Simulation summary

Task: estimate the PBEsol+D3 result for Te₄As₃PCl₄ in P3m1.
Answer: mixing enthalpy with respect to P3m1 TeAsCl and P3m1 TePCl 1.637 meV per atom